DFT results

Task: estimate the EV93 result for the (100) surface of Sn4PSe3 [I4/mmm] (14.5 Å film).
Answer: density of states within about 0.2 eV of the Fermi level 0.372 states/eV per atom